First-principles data

Crystal, Space group, System, Method, Remark, Log10 of the vacancies per host atom needed to trap half of the N (100 °C), Log10 of the vacancies per host atom needed to trap half of the N (400 °C), Log10 of the vacancies per host atom needed to trap half of the N (800 °C)
ruthenium oxide RuO2, "P42/mnm, no. 136", V_Ru–N complex, r2SCAN meta-GGA, "not checked against measurements; run without spin, though r2SCAN would give the crystal moments", -36.5, -20.1, -12.5